First-principles data

r²SCAN+rVV10 gives ZrO2:Er (Pca2₁, 6.25% cation-site substitution, 1.56% of O sites vacant for charge balance) (in-plane lattice fixed to the polar phase's (111) plane at 0% biaxial strain, most stable orientation of this phase, one Zr30Er2O63 special quasirandom structure) an average Bader charge of Er of 2.20 e, an average Bader charge of Zr of 2.69 e and an average Bader charge of O of -1.35 e.